{"formula": "Pt3Cu5", "sg": "P4mm", "xc": "DFT (PBEsol)", "heat of formation [eV per atom]": -0.1}
{"formula": "ZnPb₂SeTe₂", "sg": "I4/mmm", "xc": "DFT (LDA)", "heat of formation [eV per atom]": -0.2}
{"formula": "RbBiS₂ (rubidium bismuth sulfide)", "sg": "R3m", "xc": "DFT (PBEsol)", "heat of formation [eV per atom]": -0.8}
{"formula": "Bi4GeSe3", "sg": "P2/c", "xc": "DFT (PBEsol)", "heat of formation [eV per atom]": -0.1}